DFT results

Al (aluminum) in Fm-3m, substitutional Y solute on the Al site at a coherent (111) twin boundary / r2SCAN (VASP) (remark: not checked against measurements; the reference site may not be converged) / E_seg at the site nearest the fault plane, negative for binding: -0.069 eV / ΔE_seg (most favorable site near the fault, negative = segregation favored): -0.140 eV
hydrogenated amorphous SiCN with 21 atomic percent hydrogen (simulated as Si46N32C26H28), reaction Si-H + NH3 → Si-NH2 + H2 of one molecule with one Si-H bond, one 1.49 Å bond chosen for a low-energy saddle point, first coordination shell 1 H + 3 C around the attacked Si and 1 Si around the leaving H / r2SCAN on r2SCAN+rVV10 geometries (remark: the same calculation in r2SCAN+rVV10 missed its lab check on reaction energies; the glass is a bond-switching model; this glass's gap and easiest reactions may be those of defects) / energy of reaction (referenced to the free gas and pristine glass, with the byproduct desorbed to the gas phase, negative when favorable): -0.42 eV
(110) surface of molybdenum with a 2×1 superstructure of oxygen in threefold hollows at half-monolayer coverage, surface Mo atom (bonded to H, 2 O and 10 Mo; 1.1 Å below the adsorbate-free surface's top heavy atom) beside reacted SiH4 (split into SiH3 (on O) and H (on Mo)), surface coverage 0.89 nm⁻² / r2SCAN ΔSCF on r2SCAN+rVV10 geometries (remark: its lab check passed, but had no case like this; other products may be lower) / Fermi-referenced Mo 3d5/2 XPS binding energy calibrated to a single measured peak: 228.17 eV / Mo 3d5/2 binding energy shift relative to the substrate peak: 0.28 eV / initial-state contribution to the substrate-referenced molybdenum 3d5/2 binding-energy shift: 0.39 eV / relaxation contribution to the Mo 3d5/2 chemical shift with respect to the substrate peak: -0.11 eV
low-density a-InGaZnO4 (ρ = 4.75 g/cm³), O atom (bonded to 1 In, 1 Ga and 1 Zn at 1.77 to 2.14 Å), non-defective cell, melt-quench realization 3 / LAK on r2SCAN geometries (remark: such values missed their lab check; a learned potential made the glass) / nuclear quadrupole coupling constant C_Q of ¹⁷O: 3.70 MHz
gaseous AsClBr2, name: dibromochloroarsine / ωB97M-V//ωB97X-D3(BJ) / As 4p component of the MO hosting the attached electron after geometry relaxation of the anion: 69 % / Br 4p component of the MO hosting the attached electron after geometry relaxation of the anion: 21 % / Cl 3p component of the MO hosting the attached electron after geometry relaxation of the anion: 9 % / r_rms (added-electron orbital, anion at its optimized geometry): 2.0 angstrom
gas-phase reaction AlH2(iPr-amd) → AlH2(CH3) + CH3CH(CH3)NC(CH3)NCHCH3, iPr-amd: N,N'-diisopropylacetamidinate / ωB97M(2)//PBE0-D3(BJ) (remark: the same calculation in ωB97M-V missed its lab check on main-group barriers; the saddle lies below the separated products; a bond opens before this saddle, over an unknown barrier) / single-step activation enthalpy at 298 K: 228.2 kJ mol⁻¹
a-InGaO (In:Ga = 2:1), Ga atom (neighbours O at 1.83, 1.93, 2.03 and 2.11 Å; H at 1.62 Å; nearest metal In at 3.10 Å; 1.62 Å from the defect) at an O vacancy holding two H (charge 0; as two H on metals; the missing O was bonded to 3 In and 1 Ga; nearest metals Ga at 1.9 Å, In at 2.2 Å, In at 2.3 Å, In at 2.5 Å and In at 3.4 Å) / r2SCAN ΔSCF (remark: not checked against measurements; a learned potential made the glass) / ΔBE(Ga 2p) relative to the Ga mean in the defect-free film: -0.19 eV
wurtzite-structure AlN with 4.17% of its cation sites occupied by B, film orientation (0001), biaxial strain -2%, one Al46B2N48 SQS, switching path: uniform, via layered hexagonal / PBEsol / spontaneous polarization Ps (half the switched charge along c): 145.9 μC cm⁻²